Simulation summary

With r2SCAN meta-GGA, we obtain for tetragonal CaRh₂Si₂ (101) [I4/mmm] (terminated by half a plane of Ca over Rh) a work function of 3.03 eV.
With r2SCAN meta-GGA, we obtain for cubic perovskite lanthanum titanium trioxide (210) (terminated by LaO over TiO₂) a work function of 2.57 eV.
With r2SCAN meta-GGA, we obtain for the (001) surface of beta-Ta [P42/mnm] (ending in 11 Ta over 4 Ta) a work function of 4.31 eV. In experiments on Ta (Im-3m), the work function is 4.15 eV (single crystal, (001) face).
With r2SCAN meta-GGA, we obtain for monoclinic IrO₆ScSr₂ (001) [C2/m] (terminated by O over Sr) a work function of 4.54 eV.
With r2SCAN+rVV10, we obtain for tetragonal AgCuHgSnTe₄ (112) [I4̄] (terminated by AgCuHgSn over 3 Te) a work function of 4.44 eV.
With r2SCAN meta-GGA, we obtain for the (001) surface of TbIrGe2 [Immm] (ending in half a plane of Tb over 2 Ge) a work function of 2.78 eV.
Calculations on the (10-11) surface of BaMo2(PO4)3 [R-3c] (ending in O over Mo) with r2SCAN meta-GGA yield a work function of 5.22 eV.
With r2SCAN meta-GGA, we obtain for cubic AuCaPt₄ (100) [F4̄3m] (terminated by Au over 2 Pt) a work function of 5.16 eV.